Calculated properties

Crystal, Symmetry, Case, Theory, Average volume per atom [Å³/atom]
AgZnGaSe3, Cm, -, PBEsol, 23.7
ordered GaP0.2As0.8, #44, under biaxial strain of +3% in the (001) plane, PET-OMat-S (machine-learned potential), 23.9